Computed values

Within r2SCAN+rVV10, HF adsorbed on bare hexagonal La2O3(0001) (coverage 0.83 per nm², reacted: split into F (on La) and H (on O), 1 F-H bond opened) is found to have a shortest bond from adsorbate F to surface La of 2.48 Å and a shortest bond from adsorbate H to surface O of 0.96 Å.